Simulation summary

Within CCSD(T)//ωB97X-D3(BJ), the gas-phase dissociative ionization e⁻ + GeMeF2 → GeMeF + F⁺ + 2 e⁻ (remark: not checked against measurements) is found to have a thermochemical threshold energy at 0 K of 21.19 eV.

the gas-phase dissociative ionization e⁻ + Co(OMe)2 → Co(OMe)⁺ + OCH3 + 2 e⁻ was studied in PBE0-D3(BJ)//ωB97X-D3(BJ) (remark: not checked against measurements), where its thermochemical threshold energy at 0 K equals 11.29 eV.

Within r²SCAN-D4//ωB97X-D3(BJ), the gas-phase reaction e + BH(OH₂) → H₂O⁺ + BH + 2e (remark: not checked against measurements; a structure keeps a stray imaginary mode; the neutral has a lower form) is found to have a thermochemical threshold energy at 0 K of 12.89 eV.

the gas-phase dissociative ionization e⁻ + SbH2(vinyl) → SbH2 + C2H3⁺ + 2 e⁻ was studied in ωB97M-V//ωB97X-D3(BJ) (remark: not checked against measurements), where its thermochemical threshold energy at 0 K equals 11.18 eV.

Within B2GP-PLYP-D3(BJ)//ωB97X-D3(BJ), the gas-phase ion-pair formation e⁻ + Sn(tBu)(NMe2) → Sn(NMe2)⁻ + tBu⁺ + e⁻ (remark: not checked against measurements) is found to have a thermochemical threshold energy at 0 K of 8.06 eV.

the gas-phase ion-pair formation e⁻ + BMe2(PH3) → BMe2⁻ + PH3⁺ + e⁻ was studied in r²SCAN-D4//ωB97X-D3(BJ) (remark: not checked against measurements), where its thermochemical threshold energy at 0 K equals 10.84 eV.

Within B2GP-PLYP-D3(BJ)//ωB97X-D3(BJ), the gas-phase dissociative ionization e⁻ + MnF → Mn + F⁺ + 2 e⁻ (remark: not checked against measurements) is found to have a thermochemical threshold energy at 0 K of 21.87 eV.

Within PBE0-D3(BJ)//ωB97X-D3(BJ), gas-phase dissociative attachment (e + Ir(NH₂)₂ → NH₂ + Ir(NH₂)⁻) (remark: not checked against measurements) is found to have a thermochemical threshold energy at 0 K of 2.72 eV.